Simulation summary

We ran GGA-PBEsol on YRuAl2 (Cmcm) (on the lattice of YCoAl2) (remark: without LO-TO splitting) and found that its highest zone-center phonon frequency is 366 cm-1.